r2SCAN ΔSCF on r2SCAN+rVV10 geometries predicts that a Cl atom (in BCl2; bonded to B, and to Zn of the surface) of reacted BCl3 (split into BCl2 (on O and Zn) and Cl (on Zn)) on bare wurtzite ZnO(10-10) surface (coverage 0.75 per nm²) (remark: its lab check passed, but had no case like this; other products may be lower) has a Cl 2p3/2 BE (vs. E<sub>vac</sub> of the adsorbate-free surface, one-point calibration to experiment) of 206.01 eV.

r2SCAN ΔSCF on r2SCAN+rVV10 geometries predicts that a Cl atom (bonded to Ge, and to Hf of the surface) of intact adsorbed GeCl4 on hydroxylated monoclinic HfO2(-111), with 2.3 terminal OH and 2.3 bridging OH per nm² (coverage 0.76 per nm²) (remark: its lab check passed, but had no case like this; at best metastable, as a reacted form is lower) has a Cl 2p3/2 BE (vs. E<sub>vac</sub> of the adsorbate-free surface, one-point calibration to experiment) of 203.77 eV.

r2SCAN ΔSCF on r2SCAN+rVV10 geometries gives a Cl atom (in BCl; bonded to B; accepting an H bond from O) of the adsorbed product of the step O-H* + O-BCl2* → (O)2BCl* + HCl (earlier: BCl3 binds at O-H and loses Cl as HCl) on α-cristobalite SiO<sub>2</sub>(101) with 4.9 Q³ silanols/nm² (coverage 0.61 per nm²) (remark: its lab check passed, but had no case like this; the product may have lower forms) a Cl 2p3/2 BE (vs. E<sub>vac</sub> of the adsorbate-free surface, one-point calibration to experiment) of 205.86 eV.

HSE06 ΔSCF on r2SCAN+rVV10 geometries predicts that a Cl atom (bonded to Al of the surface) of reacted SiMe3Cl (split into C3H9Si (on O) and Cl (on Al)) on bare α-Al<sub>2</sub>O<sub>3</sub> (1-102) substrate (coverage 0.82 per nm²) (remark: its lab check passed, but had no case like this; other products may be lower) has a Cl 2p3/2 BE (vs. E<sub>vac</sub> of the adsorbate-free surface, one-point calibration to experiment) of 202.97 eV.

r2SCAN ΔSCF on r2SCAN+rVV10 geometries predicts that a Cl atom (in BClH3N2; bonded to B; accepting an H bond from N) of the adsorbed product of the step N-BCl2* + N2H4 → N-BCl(NHNH2)* + HCl (earlier: BCl3 binds at N-H and loses Cl as HCl) on β-Si<sub>3</sub>N<sub>4</sub>(0001) surface with 6.0 NH<sub>2</sub> and 6.0 NH groups per nm² (coverage 0.67 per nm²) (remark: its lab check passed, but had no case like this; the product may have lower forms) has a Cl 2p3/2 BE (vs. E<sub>vac</sub> of the adsorbate-free surface, one-point calibration to experiment) of 203.87 eV.

PBEsol ΔSCF on r2SCAN+rVV10 geometries predicts that a Cl atom (bonded to Si, and to Ti of the surface; one of 2 alike) of intact adsorbed SiCl2 on clean (001)-oriented C54 TiSi<sub>2</sub> surface (coverage 0.64 per nm²) (remark: its lab check passed, but had no case like this; the thin slab distorts; the surface is metastable, as it has a lower form; at best metastable, as a reacted form is lower) has a Cl 2p3/2 core-level binding energy (CLBE, Fermi-level reference, aligned to one measured peak) of 199.52 eV.